Ru(0001) surface with a 1/4 ML p(2×2) oxygen adlayer in hcp hollow sites, Br atom (bonded to Hf, and to 3 Ru of the surface; one of 2 alike) of intact adsorbed HfBr4, areal coverage of 0.99 per square nanometer
functional: PBEsol ΔSCF on r2SCAN+rVV10 geometries
remark: its lab check passed, but had no case like this; partly dissociated, with a bond stretched by over 18%; a bond of the surface opens
core-level Br 3d5/2 binding energy (from the Fermi level, calibrated to one measured line): 69.44 eV

reaction Mo(PhEt)2* + O* → Mo(cyclo[C(CHCH3)CHCHCHCHCH])(PhEt)* + OH* on Mo(321), PhEt: ethylbenzene
functional: RPBE//rev-vdW-DF2
remark: the barrier may be too low, as DFT didn't follow the whole path
activation barrier from the separately adsorbed reactants: 1.76 eV

underdense amorphous InGaZnO<sub>4</sub> of density 5.53 g/cm³, In atom (bonded to 5 O at 2.04 to 2.21 Å), melt-quench model no. 7, without defects
functional: DFT-r2SCAN
remark: such values missed their lab check, which had only other elements; a learned potential made the glass
quadrupole coupling C_Q of ¹¹⁵In: 261 MHz
field-gradient asymmetry η: 0.61

ion-pair production in the gas phase (e + SeO<sub>2</sub>Br<sub>2</sub> → SeOBr<sub>2</sub>⁺ + O⁻ + e)
functional: PBE0-D3(BJ)//ωB97X-D3(BJ)
remark: not checked against measurements
thermochemical threshold energy at 0 K: 11.11 eV

a-InGaZnO (In:Ga:Zn = 2:3:1) with one O atom replaced by Cl, on a threefold O site with Ga (1.84, 1.85 Å) and In (2.16 Å) neighbors in the defect-free host, Fermi energy at the conduction band edge, with respect to ½Cl<sub>2</sub> and ½O<sub>2</sub>
functional: DFT-r2SCAN
remark: a learned potential made the glass; not checked against measurements; one site in one model
formation energy (charge +1): 2.02 eV

zinc-blende Si<sub>0.5</sub>Ge<sub>0.5</sub>, interstitial boron (B<sub>i</sub>), an ordered alloy, charge 0, spin 1/2, about Cs symmetry, nucleus: Ge with 1 B at 1.98 Å and 2 Si at 2.32 Å, with the most spin
functional: PBEsol on HSE06 geometries
remark: this charge is never the stable one; the isotropic part lacks core polarization
isotropic ⁷³Ge hyperfine coupling a: -44.9 MHz
axial ⁷³Ge hyperfine coupling b (A∥ = a + 2b): -16.5 MHz

gaseous ZrCpBr2⁺, singlet, cation of: dibromo(cyclopentadienyl)zirconium
functional: ωB97X-D3(BJ)
shortest Zr-C distance (center to ligand): 2.421 Å
longest Zr-C distance (center to ligand): 2.452 Å
Zr-Br distance (center to ligand): 2.435 Å
Br-Zr-Br angle: 116 degrees
Br-Zr-Cp angle: 119 degrees

BSG oxide with a 4:15 B-to-Si atomic ratio (simulation cell Si<sub>30</sub>B<sub>8</sub>O<sub>72</sub>), reaction B-O + NH3 → B-NH2 + H-O of one molecule with one B-O bond, attack on B in one BO3 unit, breaking a representative 1.36 Å bond to the O that bridges 1 B and 1 Si at 145°
functional: PBE0-D3(BJ) on r2SCAN+rVV10 geometries
remark: the same calculation in r2SCAN+rVV10 missed its lab check on reaction energies; the glass is a bond-switching model
reaction energy (from the free gas and the empty glass, negative if favourable): 0.29 eV

gas-to-solid reaction forming one Rh(s) from Rh(CH<sub>2</sub>CHCH<sub>2</sub>)<sub>3</sub>(g) and 3/2 CH<sub>3</sub>CH(CH<sub>3</sub>)OH(g), with 3/2 CH<sub>3</sub>C(CH<sub>3</sub>)O(g) and 3 CH<sub>3</sub>CHCH<sub>2</sub>(g) as by-products
functional: RPBE//rev-vdW-DF2
remark: this method missed its lab check, putting depositions too far uphill
electronic reaction energy: -1.50 eV
reaction free energy with each gas at 1 bar (200 °C): -3.56 eV
reaction free energy with each gas at 1 bar (300 °C): -3.96 eV
reaction free energy with each gas at 1 bar (400 °C): -4.35 eV

adsorbed CH<sub>3</sub>CH(CH<sub>3</sub>)NCHCNC(CH<sub>2</sub>)CH<sub>3</sub> on Ni(111)
functional: optB88-vdW//rev-vdW-DF2
remark: the same calculation in rev-vdW-DF2 missed its lab check
formation energy (against CH4(g), NH3(g) and H2(g)): 6.90 eV

Ag2 Al1 Sc1 in Fm-3m
functional: RPBE + Boltzmann transport with electron-phonon scattering
remark: the same calculation in r2SCAN missed its lab check
phonon-limited resistivity at 295 K: 19.6 μΩ cm
electron mean free path at 295 K, as ρλ over the phonon-limited resistivity: 7.28 nm

AlN(0001) with a mixed 3:1 NH<sub>2</sub>:NH<sub>3</sub> termination, one group on every top Al atom, reaction Ru(cymene)(chd) → Ru(cymene)* + chd (Ru(cymene)(chd) = (1,3-cyclohexadiene)(p-cymene)ruthenium), supercell area of 1.00 nm²
functional: r2SCAN+rVV10
remark: not checked against measurements; crowded by its periodic images; the polar slab has an unscreened field
reaction energy (from the separated reactants to the separated products): 2.02 eV

a free-standing (100) film of 6 cation layers cut from monoclinic (P21/c) Hf0.5Zr0.5O2, Hf and Zr in alternate planes, at -1.5% biaxial strain, bare
functional: HSE06 on r2SCAN+rVV10 geometries
remark: not checked against measurements; the k-mesh can miss a band edge
electron affinity (from the bulk band edge, mean of both faces): 3.02 eV

NiSi2 in Fm-3m, Sn on Si's site
functional: DFT-r2SCAN
remark: not checked against measurements
isotropic principal value of the elastic dipole (positive if it expands the crystal): 11.4 eV

the reaction SiN* → N* + Si* on Ru/Si-terminated CsCl-type RuSi(110)
functional: rev-vdW-DF2
remark: this method missed its lab check; the saddle has no imaginary mode on a rigid slab
activation barrier from the adsorbed reactant: 1.21 eV

RuCp2 adsorbed on bare α-Al2O3(0001), non-dissociative adsorption, θ = 0.73 nm⁻²
functional: r2SCAN+rVV10
shortest bond from adsorbate Ru to surface Al: 2.88 Å
largest change in Ru-C bond length on adsorption: 0.044 Å
largest change in C-C bond length on adsorption: 0.014 Å

a single F adatom on Ti(0001)
functional: transition-state theory on PBEsol
remark: the same calculation in r2SCAN+rVV10 missed its lab check on barriers; the program warned about an electronic state
rate per path of hopping in the easiest direction (25 °C): 6.2e+06 s⁻¹
rate per path of hopping in the easiest direction (100 °C): 9.7e+07 s⁻¹
rate per path of hopping in the easiest direction (250 °C): 2.2e+09 s⁻¹
rate per path of hopping in the easiest direction (400 °C): 1.3e+10 s⁻¹

Ge-O bond cleavage in GeH<sub>3</sub>-OH by HF in aqueous solution, 3 additional explicit water molecules, 1 M etchant, associative mechanism
functional: PBE0-D3(BJ)/SMD//B3LYP-D4
remark: this method missed its lab check; no saddle was found, so a constrained structure stands in for it
Gibbs energy of the third transition state relative to the separated reactants (Ge-O breaks, 25 °C): 16.9 kJ/mol

wurtzite Al0.75Sc0.25N with Ca on 8.33% of the cation sites and Ti on 8.33% of the cation sites, stress-free, one quasi-random Al28Sc12Ti4Ca4N48 cell
functional: DFT-r2SCAN
longitudinal sound speed along c at open circuit: 8.56 km/s

AlH(CH<sub>3</sub>)Br surface species on an Al<sub>3</sub>Ti(110) slab with aluminum termination
functional: rev-vdW-DF2
shortest bond from adsorbate Al to surface Al: 2.70 Å
shortest bond from adsorbate Al to surface Ti: 2.79 Å
shortest bond from adsorbate Br to surface Al: 2.54 Å
shortest bond from adsorbate H to surface Al: 1.74 Å
Al-Br bond length within the adsorbate: 2.58 Å
Al-C bond length within the adsorbate: 1.98 Å

second transition state in the aqueous cleavage of the Al-O bond of Al(OH)2(H2O)-OSi(OH)3 (a cluster model of a silicate of Al) by NH2OH (by its O), 3 further explicit waters, etchant at 1 mol/L, a path on which the metal first binds the new group; at this point: 2 H transfers
functional: B3LYP-D4/C-PCM
Al-O distance (bond to the leaving group): 1.940 Å
magnitude of the imaginary frequency: 302 cm-1

4H-silicon carbide, silver-for-silicon substitution (AgSi), Si(h) site, total magnetization 2 μ_B (q = +1) and 3 μ_B (q = 0)
functional: DD-r2SCAN
mass-weighted displacement ΔQ between the charge states (+1/0): 0.59 amu^½ Å
largest displacement of an atom between the charge states (+1/0): 0.04 Å

InP (F-43m) with Te replacing 3.12% of the P atoms (6.1×10²⁰ cm⁻³), periodically arranged neutral impurities, cell dimensions from r2SCAN+rVV10 for the undoped crystal, no spin-orbit interaction
functional: HSE06 on r2SCAN geometries
remark: not checked against measurements
shift of the valence band edge on doping (aligned at the host's cores): -0.045 eV
spectral weight kept by the valence band edge: 99 %
share of the valence band edge on Te: 2.9 %
shift of the conduction band edge on doping (aligned at the host's cores): -0.058 eV
spectral weight kept by the conduction band edge: 98 %
share of the conduction band edge on Te: 0.7 %

Al<sub>2</sub>O<sub>3</sub>/InAs(001) stack (In-terminated substrate), In atom (bonded to 1 H at 1.80 Å, 2 O at 2.23 to 2.39 Å and 2 As at 2.59 to 2.63 Å; 1.0 Å into the InAs from the interface) in a stack
functional: r2SCAN ΔSCF on HSE06 geometries
remark: atoms' shifts narrowly missed their lab check; one small model of the interface
core-level In 3d binding-energy shift (relative to the mean line inside the InAs): -0.16 eV

freestanding (110)-oriented ZrO<sub>2</sub> thin film 8 cation layers thick, cut from the ferroelectric orthorhombic Pca2_1 phase, polar axis along [001], (2×1) surface cell, no adsorbates
functional: one-shot HSE06 on r2SCAN+rVV10 orbitals and geometries
remark: not checked against measurements; the k-mesh can miss a band edge
ionisation energy (mean of both faces): 6.58 eV
electron affinity (mean of both faces): 1.40 eV
calculated band gap (counting any surface states): 5.18 eV

amorphous In-Ga-O with In:Ga = 3:1, O atom (neighbours Ga at 1.84 Å (which has 4 O), In at 2.08 Å (5 O), In at 2.13 Å (5 O); 2.16 Å from the defect) at an O vacancy (charge +2; the missing O was bonded to 4 In; nearest metals In at 2.3 Å, In at 2.3 Å, In at 2.5 Å, In at 3.0 Å and In at 3.2 Å)
functional: HSE06 ΔSCF on r2SCAN geometries
remark: not checked against measurements; a learned potential made the glass; includes a lasting rearrangement of the glass; without the cell's charged background, about 0.2 eV higher per unit of positive charge
core-level O 1s binding-energy shift (relative to its element's mean in the defect-free film): 0.86 eV

amorphous 5:1:3 indium-gallium-zinc oxide, Zn atom (bonded to 3 O and 1 H; to 4 O without the defect; 1.80 Å from the defect) at an O vacancy holding one H (charge +1; as H on metal; the missing O was bonded to 1 Ga and 2 Zn; nearest metals Ga at 1.8 Å, Zn at 2.0 Å, Zn at 2.3 Å, Zn at 2.9 Å and Zn at 3.2 Å)
functional: DFT-r2SCAN
remark: such values missed their lab check; a learned potential made the glass
quadrupole coupling C_Q of ⁶⁷Zn: 21.8 MHz
field-gradient asymmetry η: 0.13

amorphous Al2SiO5, reaction Al-O + H2O → Al-OH + H-O of one molecule with one Al-O bond, at one 1.87 Å bond picked as typical, with the attacked Al bonded to 5 O, and the leaving O to 4 Al at angles of 84°, 123° and 138° to the bond
functional: r2SCAN on r2SCAN+rVV10 geometries
remark: barely checked against measurements; a learned potential made the glass; probably about 0.2 eV too low, to judge by coupled cluster on molecules; the search is unsure in glasses with a metal; the highest of 2 saddles
transition-state energy (relative to the free gas and the empty glass): 1.92 eV

aqueous [CrF(H2O)5]⁺, octahedral, quintet
functional: ωB97M-V/SMD//B3LYP-D4 with no outer waters
HOMO energy: -7.776 eV
LUMO energy (may be a diffuse state): 0.378 eV
continuum solvation energy: -392.4 kJ/mol
dipole moment (about the center of mass): 14.43 D

Al(111) + 14.5 H/nm² (adsorbed on the bare surface), cell area 0.83 nm²
functional: r2SCAN+rVV10
remark: a rebuilt layer, which a real surface needn't reach
mean Bader charge before the modification (surface Al bonded to 2 H of the added atoms): 0.01 e
mean Bader charge after the modification (surface Al bonded to 2 H of the added atoms): 0.87 e
mean length of the intact back bonds to Al before the modification (surface Al bonded to 2 H of the added atoms): 2.835 Å
mean length of the intact back bonds to Al after the modification (surface Al bonded to 2 H of the added atoms): 2.860 Å

the gas-phase dissociation InCl2(NC4H8)⁻ → InCl(NC4H8) + Cl⁻, ligand: pyrrolidino
functional: ωB97M-V//ωB97X-D3(BJ)
remark: not checked against measurements
dissociation energy at 0 K: 1.89 eV

a-SiO<sub>2</sub> with free OH groups (restructured, HF uptake of 0.7 molecules nm⁻²), cell area 1.45 nm²
functional: r2SCAN+rVV10
remark: a rebuilt layer, which a real surface needn't reach; one patch of a glass that a learned potential made
mean Bader charge before the modification (surface Si bonded to 1 F of the added atoms): 3.32 e
mean Bader charge after the modification (surface Si bonded to 1 F of the added atoms): 3.37 e
mean length of the intact back bonds to O before the modification (surface Si bonded to 1 F of the added atoms): 1.641 Å
mean length of the intact back bonds to O after the modification (surface Si bonded to 1 F of the added atoms): 1.625 Å